Task: estimate the r²SCAN result for Ti3HfCN3 (P4mm).
Answer: lattice parameter a 3.072 Å, cell parameter along the c axis 8.721 Å, D_calc 7.587 g/cm^3 and average nearest-neighbor distance ⟨dNN⟩ 2.105 Å

Q: What does GGA-PBEsol give for antifluorite K2S (+1% uniaxial strain along [111])?
A: The lattice parameter a is 7.353 Å, the D_calc is 1.842 g/cm^3, the average nearest-neighbor distance ⟨dNN⟩ is 3.178 Å, the smallest first-neighbour distance of potassium is 3.178 Å, the longest K–X distance (X = first-shell neighbor) is 3.203 Å and the average transverse strain is -0.303 %.
Experimentally, unstrained K2S (Fm-3m) has a density of 1805 kg/m³ (287 K). Experimentally, unstrained K2S (cubic, Fm-3m) has a = 7.406 Å.